Computed values

* CaSnCl4 (P4/nmm): GLLB-SC calculated lowest direct bandgap 5.015 eV
* Sn2Ge2SSe3 (Pm), +3% biaxial strain in the (001) plane, other dimensions held: HSE06@PBE calculated lowest direct bandgap 1.713 eV